{"compound": "Ti₂NbGe", "space_group": "P2₁/m", "method": "HSE12s", "cell volume per atom [Å³/atom]": 16.2}